compound  symmetry  system  method  isotropic part of the nitrogen-14 hyperfine tensor [MHz]  nitrogen-14 anisotropic hyperfine parameter (A∥ − a)/2 [MHz]  ¹⁴N NQCC [MHz]  Voronoi spin population of the atom [electrons]
wurtzite GaN  P63mc  As on N's site next to Ca on Ga's site, charge 0, spin 1/2, about C3v symmetry, nucleus: N with 4 Ga at 1.94 to 1.97 Å, 3.18 Å from the atom with the most spin, mean of 3 alike  PBEsol on HSE06 geometries  6.35  3.14  0.49  0.062